Computed values

Compound & Symmetry & System & Functional & Remark & Result \\
\hline
α-quartz SiO2 & P3221 & P on Si's site next to Sn on Si's site, charge +1, C1 symmetry, atom: the defect's P, with 4 O as neighbours & r2SCAN & - & on-site force constant along the stiffest axis (all other atoms fixed) 68.7 eV/Å²; on-site force constant along the intermediate principal axis (all other atoms fixed) 65.5 eV/Å²; smallest eigenvalue of the on-site force-constant matrix with all other atoms held fixed 62.2 eV/Å² \\
4H-SiC & P6$_{3}$mc & C–C defect pair (C$_{Si}$–C$_{Si}$), 4H polytype, charge +2, C1 symmetry, atom: the defect's C with the shorter distance to its nearest C, with 4 C as neighbours & r2SCAN & the structure may be metastable in r2SCAN; the structure changed as it relaxed; further local modes may be missing & on-site force constant along the stiffest axis (all other atoms fixed) 33.4 eV/Å²; on-site force constant along the intermediate principal axis (all other atoms fixed) 23.4 eV/Å²; smallest eigenvalue of the on-site force-constant matrix with all other atoms held fixed 9.89 eV/Å² \\
wurtzite ZnO & - & Cu–H defect pair (Cu$_{Zn}$–H$_{i}$), charge 0, Cs symmetry, atom: the defect's H, with 1 O and 1 Cu as neighbours & r2SCAN & - & on-site force constant along the stiffest axis (all other atoms fixed) 37.8 eV/Å²; on-site force constant along the intermediate principal axis (all other atoms fixed) 2.27 eV/Å²; smallest eigenvalue of the on-site force-constant matrix with all other atoms held fixed 1.99 eV/Å²; H − D isotopic difference in harmonic zero-point vibrational energy (ZPVE) 83 meV \\
β-Si$_{3}$N$_{4}$ & P6$_{3}$/m & B–P defect pair (B$_{Si}$–P$_{Si}$), charge 0, C1 symmetry, atom: the defect's B, with 4 N as neighbours & r2SCAN & - & on-site force constant along the stiffest axis (all other atoms fixed) 21.9 eV/Å²; on-site force constant along the intermediate principal axis (all other atoms fixed) 21.4 eV/Å²; smallest eigenvalue of the on-site force-constant matrix with all other atoms held fixed 13.5 eV/Å² \\
β-Ga$_{2}$O$_{3}$ & C2/m & C–C defect pair (C$_{O}$–C$_{O}$), charge -1, at a 3-fold site of O, Ci but nearly C2h symmetry, atom: one of the defect's two C, with 1 C and 3 Ga as neighbours & r2SCAN & - & on-site force constant along the stiffest axis (all other atoms fixed) 32.5 eV/Å²; on-site force constant along the intermediate principal axis (all other atoms fixed) 23.4 eV/Å²; smallest eigenvalue of the on-site force-constant matrix with all other atoms held fixed 16.9 eV/Å² \\
baddeleyite-type HfO$_{2}$ & - & C–S defect pair (C$_{O}$–S$_{O}$), charge +1, at a 3-fold site of O, C1 symmetry, atom: the defect's S, with 1 C, 4 Hf and 5 O as neighbours & r2SCAN & - & on-site force constant along the stiffest axis (all other atoms fixed) 29.3 eV/Å²; on-site force constant along the intermediate principal axis (all other atoms fixed) 10.8 eV/Å²; smallest eigenvalue of the on-site force-constant matrix with all other atoms held fixed 7.87 eV/Å² \\
Si-I & - & B–In defect pair (B$_{Si}$–In$_{Si}$), charge -1, C3v symmetry, atom: the defect's B, with 3 Si and 1 In as neighbours & r2SCAN & - & on-site force constant along the stiffest axis (all other atoms fixed) 14.8 eV/Å²; on-site force constant along the intermediate principal axis (all other atoms fixed) 14.4 eV/Å²; smallest eigenvalue of the on-site force-constant matrix with all other atoms held fixed 7.31 eV/Å² \\
HfSiO4 & I41/amd & interstitial H next to interstitial H, charge -2, C2 symmetry, atom: one of the defect's two H, with 2 Si as neighbours & r2SCAN & - & on-site force constant along the stiffest axis (all other atoms fixed) 15.6 eV/Å²; on-site force constant along the intermediate principal axis (all other atoms fixed) 6.83 eV/Å²; smallest eigenvalue of the on-site force-constant matrix with all other atoms held fixed 3.82 eV/Å²; H − D isotopic difference in harmonic zero-point vibrational energy (ZPVE) 79 meV \\
cubic BN & - & vacancy–H defect pair (V$_{B}$–H$_{i}$), charge 0, C3v symmetry, atom: the defect's H, with 1 N as neighbours & r2SCAN & - & on-site force constant along the stiffest axis (all other atoms fixed) 37.8 eV/Å²; on-site force constant along the intermediate principal axis (all other atoms fixed) 5.35 eV/Å²; smallest eigenvalue of the on-site force-constant matrix with all other atoms held fixed 5.19 eV/Å²; H − D isotopic difference in harmonic zero-point vibrational energy (ZPVE) 99 meV \\
MgO & Fm-3m & interstitial H, charge -1, Td symmetry, atom: the defect's H, with 4 Mg and 4 O as neighbours & r2SCAN & - & on-site force constant along the stiffest axis (all other atoms fixed) 10.8 eV/Å²; on-site force constant along the intermediate principal axis (all other atoms fixed) 10.8 eV/Å²; smallest eigenvalue of the on-site force-constant matrix with all other atoms held fixed 10.8 eV/Å²; H − D isotopic difference in harmonic zero-point vibrational energy (ZPVE) 92 meV \\
bixbyite In2O3 & Ia-3 & C on O's site next to N on O's site, charge +3, C1 symmetry, atom: the defect's C, with 1 N, 2 O and 1 In as neighbours & r2SCAN & - & on-site force constant along the stiffest axis (all other atoms fixed) 73.1 eV/Å²; on-site force constant along the intermediate principal axis (all other atoms fixed) 47.7 eV/Å²; smallest eigenvalue of the on-site force-constant matrix with all other atoms held fixed 22.5 eV/Å² \\
wurtzite GaN & P63mc & interstitial H next to interstitial N, charge 0, C1 symmetry, atom: the defect's N, with 1 N and 2 Ga as neighbours & r2SCAN & - & on-site force constant along the stiffest axis (all other atoms fixed) 38.7 eV/Å²; on-site force constant along the intermediate principal axis (all other atoms fixed) 32.1 eV/Å²; smallest eigenvalue of the on-site force-constant matrix with all other atoms held fixed 5.87 eV/Å² \\